First-principles data

Cs2ScBr5 in P4/mmm by BLYP -> volume 47.1 Å³/atom